Calculated properties

When surface decomposition of CH3CO* to CH3C* + O* on the Al termination of RuAl(100) is calculated with rev-vdW-DF2 (remark: not checked against measurements), the reaction energy (each species adsorbed separately) is 0.18 eV.
When the etch step *MoOF + *F → MoOF2(g) (the Mo is an adatom, and takes F from the terrace) on Mo(110) with 8.0 F/nm² on the terrace (lateral cell area of 1.12 nm²) is calculated with RPBE//r2SCAN+rVV10 (remark: not checked against measurements; other bonds change too), the reaction energy (to the adsorbed products, before desorption) is 0.32 eV.
When dissociation of adsorbed TiH(CH3)Cl2 into adsorbed Ti(CH3)Cl2 and an adsorbed H atom on Al-terminated γ-TiAl(110) is calculated with r2SCAN+rVV10//rev-vdW-DF2 (remark: this method puts whole depositions too far uphill; the energy of spin polarization is rev-vdW-DF2's; the slab's lower magnetic state isn't used), the reaction energy (each species adsorbed separately) is 0.02 eV.
We ran r2SCAN+rVV10//rev-vdW-DF2 on the reaction cyclo[C(CH2CH3)CH2CH2CHCH]* → EtCpH* + H* on Ir(211) (EtCpH: 1-ethylcyclopentadiene) (remark: not checked against measurements) and found that its reaction energy (each species adsorbed separately) is -0.91 eV.
We ran rev-vdW-DF2 on the reaction Ru(Me-amd)2* + O* → Ru(Me-amd)* + CH3NC(CH3)(O)NCH3* on Ru(0001) (Me-amd: N,N'-dimethylacetamidinate) (remark: this method puts whole depositions too far uphill) and found that its reaction energy (each species adsorbed separately) is 1.39 eV.
When the reaction 2 As (top layer) → As2(g) + a dimer vacancy (desorption of a group V dimer) at the two atoms of one dimer (bare As and bare As) on clean GaAs(001)-β2(2×4), strained by −3.0% in its plane (top-layer dimer, 2.40 nm² cell) is calculated with r2SCAN+rVV10 (remark: not checked against measurements; for the first to leave a perfect terrace), the reaction energy (to the separated products) is 3.52 eV.
When the reaction AsH3 → AsH2* + H* (with the H going to the surface's N, opening one of the surface's Si-N bonds) on amorphous Si3N4 with 4.3 NH2 and 4.3 NH per nm² (1.16 nm² cell) is calculated with r2SCAN+rVV10 (remark: not checked against measurements; its edge-sharing tetrahedra may be unusually reactive; one patch of a glass that a learned potential made; the slab has a lower form), the reaction energy (from the separated reactants to the adsorbed products) is -0.15 eV.
We ran HSE06-D3(BJ)//r2SCAN+rVV10 on the reaction BuSH → SBu* + H* (by S-H scission, opening one of the surface's Si-O bonds; BuSH = butanethiol) on dehydrated amorphous SiO2 with 1.4 free OH groups per nm² and strained, exposed Si atoms (lateral cell area: 1.45 nm²) (remark: not checked against measurements; one patch of a glass that a learned potential made; the slab has a lower form) and found that its reaction energy (from the separated reactants to the adsorbed products) is -2.14 eV.
When the elementary step CH2N* → HCN* + H* on the Si-terminated (011) surface of IrSi (axes b < a < c) is calculated with r2SCAN+rVV10//rev-vdW-DF2 (remark: not checked against measurements), the reaction energy (each species adsorbed separately) is -0.18 eV.
We ran HSE06-D3(BJ)//r2SCAN+rVV10 on the reaction [C2H5S]* + HfCl4 → Cl* + [C2H5S]HfCl3 at a full inhibitor layer of ethanethiol (bound by EtSH + OH* → C2H5S* + H2O; 3.3 per nm²), less one molecule per cell, on amorphous HfO2 with 6.7 OH per nm² (1.19 nm² cell) (remark: not checked against measurements; in the adsorbed product the ligand only bridges to the surface; one patch of a glass that a learned potential made) and found that its reaction energy (from the separated reactants to the adsorbed products) is -1.73 eV.
When the surface reaction Ti(NH2)Br4(ads) → Ti(HBr)(NH)Br3(ads) on TiN(100) with N/Ti termination is calculated with RPBE//rev-vdW-DF2 (remark: this method puts whole depositions too far uphill), the reaction energy (each species adsorbed separately) is 1.13 eV.
When the surface reaction CHCHCHCHCHCHCCH_ads → CHCHCHCHCHCHCC_ads + H_ads on single-crystal Cu(111) is calculated with r2SCAN+rVV10//rev-vdW-DF2 (remark: not checked against measurements), the reaction energy (each species adsorbed separately) is 0.13 eV.
We ran r2SCAN+rVV10//rev-vdW-DF2 on *Al(N(CH3)2)2Cl → *Al(N(CH3)2)2 + *Cl on Al3Sc(111) (Al/Sc termination) (remark: this method puts whole depositions too far uphill) and found that its reaction energy (each species adsorbed separately) is 0.11 eV.
We ran r2SCAN+rVV10 on the etch step (*Ge)GeH3 + H(g) → *Ge• + GeH4(g) (H• breaking the last Ge-Ge back bond; once the site has reacted with 2 H2) on Si0.5Ge0.5(100)-(2×1) with one H per dimer atom (lateral cell area of 1.22 nm²) (remark: not checked against measurements; its electronic state is in doubt; one random arrangement of the alloy) and found that its reaction energy (from the separated reactants to the adsorbed products, before desorption) is -1.66 eV and its desorption energy of the gaseous product is 0.24 eV.
We ran rev-vdW-DF2//r2SCAN+rVV10 on the reaction SiMe3(NMe2) → SiMe3* + NMe2* (dissociative adsorption) on bare rutile SnO2(110) (1.29 nm² slab cell) (remark: not checked against measurements; charge probably enters the slab's conduction band, so it's sensitive to the k-mesh and method; sensitive to the slab's thickness; the path was followed in a higher electronic state) and found that its reaction energy (from the separated reactants to the product) is -2.49 eV.
We ran PBE0-D3(BJ) on r2SCAN+rVV10 geometries on the reaction Si-H + HBr → Si-Br + H2 of one molecule with one Si-H bond in a-SiN:H ([H] = 20 at.%, cell composition Si44N62H26) (cleavage of one 1.47 Å bond chosen for a low-lying transition state, between an attacked Si bonded to 1 H and 3 N and a leaving H bonded to 1 Si) (remark: the same calculation in r2SCAN+rVV10 missed its lab check on reaction energies; the glass is a bond-switching model; the molecule splits at another bond first) and found that its reaction energy (from the free gas and the empty glass, with the by-product removed to the gas, negative if favourable) is -0.08 eV.
We ran rev-vdW-DF2//r2SCAN+rVV10 on the reaction N-H* + PH2(tBu) → N-PH(tBu)* + H2 (PH2(tBu) = (tert-butyl)phosphine) on amorphous Si2N2O with surface coverages of 1.7 nm⁻² for NH2, 3.4 nm⁻² for OH and 3.4 nm⁻² for NH (lateral cell area: 1.18 nm²) (remark: not checked against measurements; its edge-sharing tetrahedra may be unusually reactive; one patch of a glass that a learned potential made; the slab has a lower form) and found that its reaction energy (from the separated reactants to the separated products) is -0.09 eV.
When the reaction Si-O + H2O → Si-OH + H-O of one molecule with one Si-O bond in amorphous phase of Hf2Si2O5N2 (arithmetic mean across 3 typical bonds) is calculated with rev-vdW-DF2 on r2SCAN+rVV10 geometries (remark: the same calculation in r2SCAN+rVV10 missed its lab check on reaction energies; a learned potential made the glass; the search is unsure in glasses with a metal; at some sites the attacked bond doesn't fully break), the reaction energy (from the free gas and the empty glass, negative if favourable) is 0.49 eV.
We ran optB88-vdW//rev-vdW-DF2 on the reaction HF* → F* + H* on Si-terminated hexagonal MoSi2(10-11) (remark: not checked against measurements) and found that its reaction energy (each species adsorbed separately) is -1.50 eV.
When the reaction chain-C6* → CCCC* + C2* on Si-terminated C54-TiSi2(111) (chain-C6: a chain of bare carbon atoms) is calculated with RPBE//rev-vdW-DF2 (remark: not checked against measurements; the surface itself rearranges), the reaction energy (each species adsorbed separately) is 0.70 eV.
We ran optB88-vdW//rev-vdW-DF2 on the surface reaction SiF(CH3)3_ads → Si(CH3)3_ads + F_ads on single-crystal W(110) (remark: not checked against measurements) and found that its reaction energy (each species adsorbed separately) is -0.29 eV.
We ran RPBE//rev-vdW-DF2 on Si2Cl6* decomposition to SiCl2SiCl3* + Cl* over Ni/Si-terminated NiSi(111) with 2.6 atoms/nm² of predeposited silicon (simulation cell of 1.16 nm² in the surface plane) (remark: not checked against measurements) and found that its reaction energy (each species adsorbed separately) is -0.79 eV.
When the reaction CH3NH2* → CH3* + NH2* on Si-terminated TiSi(210) (axes b < c < a) is calculated with optB88-vdW//rev-vdW-DF2 (remark: not checked against measurements), the reaction energy (each species adsorbed separately) is 0.06 eV.
We ran optB88-vdW//rev-vdW-DF2 on Nb(CO)3* → Nb(CO)2* + CO* on Si-terminated NbSi2(10-12) (remark: this method puts whole depositions too far uphill) and found that its reaction energy (each species adsorbed separately) is 0.02 eV.